Calculated properties

| Crystal | System | Method | Remark | d_7,8 (cation layers numbered from the higher-E_vac surface) [angstrom] |
|---|---|---|---|---|
| a free-standing (011) film of 8 cation layers cut from monoclinic (P21/c) Hf0.5Zr0.5O2 | Hf and Zr in alternate planes, with 1 × (O replaced by 2 F) on each face per 38 Å² cell | r²SCAN+rVV10 | not checked against measurements | 1.425 |